DFT (r2SCAN) predicts that a Ga atom (bonded to 4 O; 3.96 Å from the defect) at an O vacancy holding two H (charge +2; as one H on metal and a hydroxyl; the missing O was bonded to 2 Ga and 1 Zn; nearest metals Ga at 2.0 Å, Zn at 2.1 Å, Ga at 2.5 Å, Ga at 3.1 Å and In at 3.4 Å) in amorphous InGaZnO4 (remark: such values missed their lab check; a learned potential made the glass; the sign means little, as η is near 1) has a ⁷¹Ga quadrupolar coupling constant C_Q of 7.1 MHz and an electric field gradient asymmetry parameter of 1. DFT-PBEsol predicts that the band of the Hf-O stretch of OH bonded to Hf (mixed with the Zr-O stretch of O bonded to Hf and Zr; one mode per cell) at the reacting site after the step Hf-O-H* + ZrCl4 → Hf-O-ZrCl3* + HCl (earlier: HfCl4 binds at O-H and loses Cl as HCl, then H2O replaces the grafted group's Cl with OH, releasing HCl (three times)) on SiO$_{2}$(101) (α-cristobalite, 4.9 single silanols/nm²) (simulation cell of 1.6 nm²) (remark: not checked against measurements; the product may have lower forms; rough, from few k-points) has an infrared band strength per cell, summed over the two in-plane axes of 400 km/mol.